Calculated properties

According to optB88-vdW, the indium aluminum nitride In4AlN5 (space group R-3m, rhombohedral) has a computed smallest direct gap of 0.703 eV.

According to HSE06@PBE, the potassium magnesium arsenide KMgAs (space group P4/nmm, tetragonal) has a computed smallest direct gap of 1.809 eV.

According to PW91, wurtzite MgO (space group P6_3mc, hexagonal) (on the lattice of ZnO) has a computed smallest direct gap of 3.437 eV. Experimentally, unstrained MgO (Fm-3m) has a band gap of 7.8 eV (direct).

According to DFT-PBEsol, the potassium lanthanum tin oxide KLaSn2O6 (space group Amm2, orthorhombic) (+2% biaxial strain in the (010) plane, other dimensions held) has a computed smallest direct gap of 0.937 eV.

At the BLYP level, the lead zirconium titanium oxide Pb2ZrTiO6 (space group P4mm, tetragonal) (remark: doubtful: it relaxed to a cell whose proportions differ from the given one's by over 8%) shows a computed smallest direct gap of 2.922 eV.

At the GW (G0W0 from PBE) level, GeSiO4 (space group Cmmm, orthorhombic) (+2% biaxial strain in the (001) plane) shows a computed smallest direct gap of 5.238 eV.

At the DFT-r2SCAN level, a sheet of ScSbTe2Se shows a computed smallest direct gap of 1.312 eV.

According to HSE06@PBE, 8H-SiC (space group P6_3mc, hexagonal) (+0.5% uniaxial strain along [1-100]) has a computed smallest direct gap of 3.872 eV. In the lab, unstrained SiC (3C, F-43m) shows a smallest direct gap of 6.0 eV (298 K).

At the GLLB-SC level, Hf3ZrO8 (space group Amm2) (-0.75% biaxial strain in the (001) plane) (remark: doubtful: the result may have an error that comes from the set-up or the analysis) shows a computed smallest direct gap of 7.718 eV.

At the HSE06@PBE level, Sn3SiC4 (space group P-43m) (-0.8% biaxial strain in the (001) plane) shows a computed smallest direct gap of 2.404 eV.

According to DFT-PBE, a sheet of BAs has a computed smallest direct gap of 0.754 eV.

At the HSEsol level, a sheet of tin selenide SnSe (+1.5% biaxial strain in its plane) shows a computed smallest direct gap of 1.462 eV.